Computed values

At the r2SCAN on HSE06 geometries level, Al on Hf's site next to Al on Hf's site in monoclinic HfO2 in P21/c (charge -1, spin 1/2, about C1 symmetry, nucleus: O with 1 Al at 1.85 Å and 2 Hf at 2.17 to 2.20 Å, 2.38 Å from the atom with the most spin) (remark: this charge is never the stable one) shows a ¹⁷O NQCC of -2.78 MHz and a spin density integrated over the atom's Voronoi cell of 0.218 electrons.
At the r2SCAN+rVV10 level, the etch step (*Ge)(*Si)Si(OH)2 + H2O(g) + H2O(g) → (*Ge)Si(OH)3 + *SiH + H2O(g) (H2O breaking the Si-Si back bond, with a second H2O as the proton's relay; once the site has reacted with 1 H2O) on hydrogen-passivated Si₀.₅Ge₀.₅(100)-2×1 surface with a single H bonded to every dimer atom (at the Si (initially O 1.64/1.65 Å, Si 2.36 Å, Ge 2.41 Å) where the 2.36 Å bond breaks, 1.22 nm² cell area) (remark: not checked against measurements; one random arrangement of the alloy; other bonds change too) shows an energy of reaction for infinitely separated reactants and products of -0.88 eV, a ΔE_rxn from isolated reactants to adsorbed products (before desorption) of -2.31 eV and a desorption energy of the gas-phase product of 1.43 eV.
According to HSE06 hybrid DFT, interstitial Ru in 4H-SiC in P63mc (net spin 1 μB at charge +1 and 0 μB at charge 0, in a metastable form at charge +1) (remark: one charge is never the lowest (negative U); such values missed their lab check) has a PL FWHM (0 K, electron capture, initial charge +1) of 0.42 eV and a free-to-bound emission linewidth at 0 K (hole capture in charge state 0) of 0.37 eV.
According to r2SCAN meta-GGA, CoAl in Pm-3m (under a constant hydrostatic pressure of 4 GPa, in tension along [100], other stresses relaxed, stress and strain counted from the hydrostatic state) (remark: run without spin, though a magnetic state lies lower at the highest stress; past the first instability in r2SCAN) has a ΔV/V0 at 27.5% tensile strain of 8.5 %, a ΔV/V0 at 30% tensile strain of 9.3 %, a ΔV/V0 at 32.5% tensile strain of 10.3 %, a ΔV/V0 at 35% tensile strain of 11.5 %, a ΔV/V0 at 37.5% tensile strain of 12.7 % and a ΔV/V0 at 40% tensile strain of 13.9 %.
According to r2SCAN meta-GGA, the Feᵢ defect in cubic Ga₃AlP₄ in P-43m, #215 (alloy with an ordered atomic arrangement) has a Bader charge of the Fe atom in charge state +2 of 0.76 e, a Bader charge of the Fe atom in charge state +1 of 0.55 e and a Bader charge of the Fe atom in charge state 0 of 0.28 e.
At the r2SCAN+rVV10 level, a reconstructed, initially clean β-Si₃N₄(0001) surface with 5.3 adsorbed Cl atoms per nm² (A = 1.50 nm² per surface cell) (remark: a rebuilt layer, which a real surface needn't reach) shows a valence band maximum of the slab's upper half relative to vacuum of -6.71 eV and an E_LUMO − E_vac for the upper half of the slab of -5.70 eV.
According to r2SCAN meta-GGA, an O vacancy with added 2 F near the interface of SiO2 on Si0.75Ge0.25(001) strained to Si (d_int = 5.6 Å (in a-SiO₂, from interface #1)) (remark: one site in one model; its depth differs with its charge; not checked against measurements) has an EB (positive = exothermic binding) from 2 atomic F, same charge 0 on both sides of the reaction of 11.44 eV, an energy to remove 2 F atoms to the free-atom limit, Fermi level at the top of the Si₀.₇₅Ge₀.₂₅ valence band of 11.44 eV, a binding energy relative to 2 atomic F (positive if bound), Fermi level at the center of the Si₀.₇₅Ge₀.₂₅ bandgap of 11.44 eV and a binding energy of 2 F atoms with respect to free atoms, positive for bound, Fermi level at the Si₀.₇₅Ge₀.₂₅ conduction-band edge of 11.44 eV.
According to RPBE//r2SCAN+rVV10, the reaction N2H4 → NHNH2* + H* (dissociative adsorption) on unfunctionalized a-InGaZnO₄ (lateral cell size 1.16 nm²) (remark: r2SCAN+rVV10 missed its lab check on barriers; a lower path may exist; one patch of a glass that a learned potential made) has an energy barrier relative to the adsorbed reactants of 1.13 eV, a ΔE‡ relative to separated reactants of -0.13 eV and an Ea,rev of 0.30 eV.
At the harmonic transition-state theory on optB88-vdW//rev-vdW-DF2 level, the reaction Ru(PhEt)(chd)* → Ru(chd)* + PhEt* on Ru(10-15) precovered with 5.9 NH per nm² (1.69 nm² cell, PhEt: ethylbenzene, chd: 1,3-cyclohexadiene) (remark: the same calculation in rev-vdW-DF2 missed its lab check on clean surfaces' barriers; a bond is so stretched that an adsorbate may be little more than its pieces; the layer rearranges into a higher form than its reference, and a lower one may exist; an adsorbate's ring lies on the surface, and has nearly left its metal; it may split as it lands; the search may have missed a lower arrangement of the layer; may be too fast, as any rise to the separated fragments isn't counted) shows a log10 k_fwd (s⁻¹) at 200 °C of 8.9, a log10 k_fwd (s⁻¹) at 300 °C of 9.6 and a log10 k_fwd (s⁻¹) at 400 °C of 10.1.
According to optB88-vdW//rev-vdW-DF2, H elimination from adsorbed SiH₂F₂ to adsorbed SiHF₂ on Si-terminated ZrSi₂(021) (lattice axes c < a < b) (remark: not checked against measurements) has a reaction energy with each species adsorbed separately of -1.05 eV.
At the HSE06 on r2SCAN+rVV10 geometries level, parallel bilayer GaS with AbbA BccB stacking (under a normal load of 2 GPa, stacking sequence read from the bottom, uppercase = anion) (remark: not checked against measurements) shows a calculated VBM–CBM gap of 2.7 eV.
At the BEEF-vdW on rescaled rev-vdW-DF2 geometries level, Ru_Mo defect at a depth of 0.1 Å in Mo/Si-terminated tetragonal MoSi₂(110) (remark: the same calculation in rev-vdW-DF2 missed its lab check on pure metals) shows an energy to replace one molybdenum atom with ruthenium using the elemental solids as reservoirs of -1.08 eV and an E_seg (vs. equivalent site 4.6 Å deep, negative when this site is preferred) of -1.45 eV.
According to RPBE + transition-state theory with a kT/h prefactor, V_O near the a-HfO₂/a-SiO₂ interface, model 2 (1.2 Å into the amorphous SiO2 from interface 1, total charge 0, reaction: Si-Si + H2O → Si-OH + H-Si) (remark: one path at one site in one model; not checked against measurements) has a base-10 logarithm of the zero-point-corrected forward rate in s⁻¹ at 125 °C of -14.7, a base-10 logarithm of the zero-point-corrected forward rate in s⁻¹ at 400 °C of -3.2, a log10(k_rev/s⁻¹) with zero-point energy correction at 125 °C of -9.3 and a log10(k_rev/s⁻¹) with zero-point energy correction at 400 °C of 0.0.
According to PBEsol on r2SCAN geometries, an extra Ge atom in porous organosilicate glass (SiCOH) with two methyl groups to three Si (charge +2, Fermi level at mid-gap, mean over cells' lowest sites) (remark: not checked against measurements; the glass is a bond-switching model) has a dissolution energy relative to bulk Ge of 4.40 eV and a solution energy relative to a free Ge atom of 0.25 eV.
At the LC-ωPBE-D3(BJ)/SMD//B3LYP-D4 level, the aqueous cleavage of the Al-N bond of Al(OH)₂(H₂O)-NHAl(OH)₂(H₂O) (a cluster model of AlN) by oxalic acid (1 M etchant, 3 more waters treated explicitly, bond from the metal to the incoming group forms first) (remark: this method missed its lab check; no saddle was found, so a constrained structure stands in for it; includes the metal's uptake of water; the metal may hold too few waters; forms with a further bridge, which can be much lower, were left out) shows a Gibbs free energy of TS2 (Al–O bond formation) relative to the separated reactants at 25 °C of -28.4 kJ/mol.
At the r2SCAN on HSE06 geometries level, Ca_Zr-Ta_Zr in monoclinic ZrO₂ in P2₁/c, #14 (charge -2, spin 1/2, about C1 symmetry, nucleus: Ca with 7 O at 2.22 to 2.43 Å, part of the defect, 3.31 Å from the atom with the most spin) (remark: the isotropic part lacks core polarization) shows an a_iso for calcium-43 of -0.10 MHz and an anisotropic ⁴³Ca hyperfine constant b (A∥ = a + 2b) of -0.11 MHz.
At the r2SCAN meta-GGA level, substitutional Bi on the Ru site in amorphous Ru₅₀Zr₅₀ (site-averaged) (remark: not checked against measurements; a learned potential made the glass; only 2 sites gave a value; sites were chosen for an easy hop of the host's atom) shows a migration energy for exchange with a neighbouring Ru vacancy of 0.91 eV.
According to PBEsol on r2SCAN geometries, Os migration by the vacancy mechanism in Mo3Si in Pm-3n (on Mo's site, paired with a vacancy of Mo, rich limits set by the pure elements or spontaneous vacancies, ignoring other compounds) (remark: the same calculation in r2SCAN missed its lab check; an upper bound; diffusion in real samples may be far faster) has an activation energy for diffusion including vacancy formation in the molybdenum-rich limit of 4.88 eV and an activation energy for diffusion including vacancy formation in the silicon-rich limit of 4.38 eV.
According to a mean-field microkinetic model on optB88-vdW//rev-vdW-DF2 (worse than guessing on published processes), thermal ALD of HfSi on Si-terminated HfSi(210) (axes b < c < a) from Hf(CH3)2Cp2, then SiH3CH3 (doses: 10 Pa for 2 s then 100 Pa for 10 s, with 5 s purges) (remark: this model missed its lab check; the model has no sink for the precursor's carbon, so any that stays limits growth; no growth of HfSi, with solid SiC favoured; that may be false, as this functional puts deposition too far uphill) has a net per-cycle Hf growth at 400 °C of 0.00 atoms/nm² and a net per-cycle Si growth at 400 °C of 0.00 atoms/nm².
At the HSE06 on r2SCAN+rVV10 geometries level, rock salt Al0.67Sc0.33N with Zn on 8.33% of the cation sites and Hf on 8.33% of the cation sites (stress-free, one quasi-random Al24Sc16Hf4Zn4N48 cell) (remark: the same calculation in r2SCAN+rVV10 missed its lab check) shows an energy above the wurtzite phase of 67.6 meV per formula unit.
At the r2SCAN meta-GGA level, the Arᵢ defect in monoclinic B₄C in Cm, #8 (remark: the guest may have taken a host atom's site) shows a Bader charge of the Ar atom in charge state +2 of 0.09 e, a Bader charge of the Ar atom in charge state 0 of 0.09 e and a Bader charge of the Ar atom in charge state -2 of 0.08 e.
At the r2SCAN+rVV10 on rescaled rev-vdW-DF2 geometries level, the CoSi₂(110) slab with one S atom substituted at the Si site 3.8 Å below its Co/Si-terminated surface (remark: the same calculation in rev-vdW-DF2 missed its lab check on pure metals) shows a substitution energy of S for Si (S referenced to gas-phase H₂S minus H₂, Si to solid Si) of 0.92 eV.
At the r2SCAN molecular dynamics level, the Ga primary knock-on atom (PKA) in hexagonal GaN in P6₃mc, #186 (wurtzite phase, 42.8 eV PKA bonded to 4 N, 192 atoms, T = 0 K, launched ~3° off [0001] and 3° off the vector to a bonded neighbor, aimed to miss the N atom 1.9 Å ahead by 0.1 Å, one MD run) shows an excess potential energy over the defect-free crystal at t = 651.46 fs of 14.50 eV.
According to r2SCAN on r2SCAN+rVV10 geometries, the reaction Si-CH3 + CH3OH → Si-OCH3 + CH4 of one molecule with one Si-CH3 bond in porous organosilicate glass (SiCOH) with two methyl groups to three Si (modelled as Si27C18O45H54) (at one 1.84 Å bond picked as typical, with the attacked Si bonded to 3 O and 1 C, and the leaving C to 3 H and 1 Si at angles of 109°, 111° and 112° to the bond) (remark: barely checked against measurements; the glass is a bond-switching model; probably about 0.2 eV too low, to judge by coupled cluster on molecules) has a saddle-point energy (isolated molecule + pristine glass taken as zero) of 1.92 eV and an activation energy Ea from the lowest-energy pre-reaction state at the bond of 2.22 eV.